{"formula": "monoclinic Ag3As11", "sg": "Cm", "xc": "hybrid DFT (HSE06)", "minimum distance from Ag to its nearest neighbors [Å]": 2.603, "longest center-to-vertex distance in the Ag coordination polyhedron [Å]": 2.751}
{"formula": "monoclinic ordered AgGaS1.5Te0.5", "sg": "C2", "xc": "hybrid DFT (HSE06)", "minimum distance from Ag to its nearest neighbors [Å]": 2.561, "longest center-to-vertex distance in the Ag coordination polyhedron [Å]": 2.779}